Al31HfO48 (space group R3) by r²SCAN (remark: the magnetic order is undecided) → magnetic moment per atom 0.01 μB per atom
TiCrLaCaO6 (space group Pc) by HSE06 → computed electronic band gap 3.83 eV
Al4OsEr2Si2 (001) surface (space group I4/mmm) by r²SCAN → energy of adsorption of OH (r²SCAN meta-GGA) -1.41 eV, DFT-r2SCAN adsorption energy of atomic chlorine -2.11 eV, E_ads(Cl) − E_ads(OH) (r²SCAN) -0.698 eV
Y4C7 (10-2) surface (space group P2_1/c) by r²SCAN → r²SCAN adsorption energy E_ads of molecularly adsorbed H2 -0.16 eV